the gas-phase reaction Rh(acac)(COD) + Si2H6 → Rh(SiH3)2(acac)(COD) (acac: acetylacetonate, cod: 1,5-cyclooctadiene) was studied in ωB97X-D3(BJ), where its entropy of reaction at 298 K and 1 bar equals -169.9 J/(mol K) and its reaction zero-point energy change ΔE_ZPE equals 9.6 kJ/mol.
P on the O site in alpha-quartz silica in P3_221 (charge +1, spin 1, about C1 symmetry, nucleus: P with 2 Si at 2.21 to 2.23 Å, part of the defect and with the most spin) was studied in DD-PBE0 on HSE06 geometries (remark: the ground state is unsure), where its N↑ − N↓ in the atom's Voronoi cell equals 1.582 electrons.
Within r²SCAN+rVV10 on rev-vdW-DF2 geometries, an ordered monolayer of the alkyne C8H6 (R-C≡CH → RCC* + ½ H2, R = phenyl) on clean W(110) (4.04 molecules per nm², 2 per cell) (remark: not checked against measurements) is found to have an energy of reaction per attached molecule starting from the unfunctionalised substrate and the gas (negative if downhill) of -4.40 eV and a φ (uncoated substrate) of 5.02 eV.
An O atom (bonded to 1 In, 1 Ga and 1 Zn; 3.69 Å from the defect) at an O vacancy holding one H (charge +1; as H on metal; the missing O was bonded to 3 In; nearest metals In at 2.0 Å, In at 2.2 Å, In at 2.3 Å, Ga at 3.2 Å and Zn at 3.6 Å) in amorphous InGaZnO4 with a low mass density of 4.75 g cm⁻³ was studied in DFT-r2SCAN (remark: not checked against measurements; a learned potential made the glass; without the cell's charged background, about 0.2 eV higher per unit of positive charge; with the core hole its sign may differ), where its initial-state O 1s core-level shift (CLS) from the mean O binding energy in the defect-free film equals 0.15 eV and its initial-state chemical shift of the O 1s XPS binding energy from the same atom's defect-free value equals 0.07 eV.
the second transition state in the aqueous cleavage of the Hf-O bond of Hf(OH)3-OTi(OH)3 (a cluster model of doped or mixed HfO2) by HF with H3O⁺ (3 further explicit waters, etchant at 1 mol/L, its parts already together, a path on which the metal first binds the new group; at this point: 2 H transfers) was studied in ωB97M-V/SMD//B3LYP-D4, where its Hf-O WBO (bond to leaving group) equals 0.45, its IAO charge on the central Hf atom equals 1.76 e and its IAO-derived partial atomic charge on the O being displaced equals -0.79 e.
a freestanding (-111)-oriented monoclinic HfO2 (P21/c) thin film with a thickness of 3 cation layers (with 4 H2O taken up on each face per 44 Å² cell) was studied in r²SCAN on r²SCAN+rVV10 geometries (remark: the same calculation in r2SCAN+rVV10 missed its lab check), where its E_surf (mean of both faces, relative to the crystal and free H2O at 0 K) equals -0.4 J m⁻² and its reaction energy per H2O taken up by the bare film (negative if exothermic) equals -1.148 eV.
Si–H oxidation in Si(SiH3)3–H (Si model cluster) by HO2⁻(aq) (3 further explicit waters, etchant at 1 mol/L, multistep oxidation) was studied in DLPNO-CCSD(T)/CBS//B3LYP-D4 plus ωB97M-V/SMD solvation (remark: this method missed its lab check), where its free energy of activation ΔG_act (25 °C, max. rise from reactants or any prior minimum) equals 77.6 kJ/mol and its log10 of the Eyring rate constant per bond (s⁻¹) at 25 °C and 1 M etchant equals -0.8.
Within r²SCAN+rVV10 on rescaled rev-vdW-DF2 geometries, the Si-terminated IrSi(011) slab with Ru substituted at one Si site 2.7 Å below the surface (axes b < a < c) (remark: the same calculation in rev-vdW-DF2 missed its lab check on pure metals; a whole plane shifted sideways, so it may depend on the slab's size) is found to have a Ru-for-Si substitution energy vs. solid ruthenium and silicon of 3.66 eV.
a slab model of the orthorhombic Pca21 Hf0.5Zr0.5O2 (100) surface (free-standing, 6 cation layers) (polar axis c, Hf and Zr in alternate planes, in-plane lattice relaxed, with areas as cut, bare, faces named by its polarization as cut) was studied in r²SCAN+rVV10 (remark: not checked against measurements; the film left that phase as it relaxed, and what it became depends on the search), where its average cation Bader charge in cation layer 1 (counted from the positive polar surface) equals 2.61 e, its average cation Bader charge in cation layer 2 (counted from the positive polar surface) equals 2.65 e, its average cation Bader charge in cation layer 3 (counted from the positive polar surface) equals 2.66 e, its average cation Bader charge in cation layer 4 (counted from the positive polar surface) equals 2.66 e, its average cation Bader charge in cation layer 5 (counted from the positive polar surface) equals 2.65 e and its average cation Bader charge in cation layer 6 (counted from the positive polar surface) equals 2.61 e.
Within LAK, a Pt(111)/amorphous SiO2/Pt(111) MIM structure (interface 1) (remark: one small model of the interface; run without spin; the same calculation in HSE06 failed its lab check on electron barriers) is found to have a valence band offset between the electrode Fermi level and the oxide VBM of 3.02 eV.
Within r²SCAN+rVV10, the band of the symmetric N-H stretch of hydrogen-bonded NH2 bonded to Si (the higher in wavenumber of 2 such; 2 modes per cell) at the reacting site after the step N-MoF5* + NH3 → N-MoF4(NH2)* + HF (earlier: MoF6 binds at N-H and loses F as HF; one surface proton had also moved) on β-Si3N4(0001) surface terminated with 6.0 NH2 and 6.0 NH per nm² (1.5 nm² cell) (remark: the product may have lower forms) is found to have an average interatomic distance in the bonds that stretch of 1.011 Å, a longitudinal interatomic force constant (Cartesian IFC) of the bond of 42.0 eV/Å² and a hydrogen-bonding distance r(H···F) of 2.14 Å.
a self-standing CeO2(100) film of 6 cationic layers derived from the bulk Fm-3m fluorite structure (with 4 H2O taken up on each face per 29 Å² cell) was studied in one-shot HSE06 on r²SCAN+rVV10 orbitals and geometries (remark: not checked against measurements; some molecules are loosely bound and turn easily; sensitive to the arrangement of H; one-shot gaps come out too wide in this compound; the k-mesh can miss a band edge), where its average electron affinity (EA) of the top and bottom surfaces equals 3.37 eV and its calculated bandgap energy (counting any surface states) equals 4.5 eV.